Simulation summary

## bare, unpassivated (1̄11) surface of the monoclinic polymorph of HfO₂, Cl atom (bonded to Hf of the surface) of the adsorbed product of the step TiCl3* → TiCl2* + Cl* (earlier: TiCl4 dissociates at its bond to Cl), θ = 0.76 nm⁻²
r2SCAN ΔSCF on r2SCAN+rVV10 geometries results
remark: not checked against measurements; the product may have lower forms
Cl 2p3/2 core-level shift (CLS) from the line of Cl bound to Ti in gas-phase TiCl₄: -2.67 eV
initial-state contribution to the Cl 2p3/2 core-level shift relative to Cl bonded to Ti in gas-phase TiCl₄: -1.61 eV
core-hole screening part of the Cl 2p3/2 CLS relative to Cl bonded to Ti in an isolated TiCl₄ molecule: -1.06 eV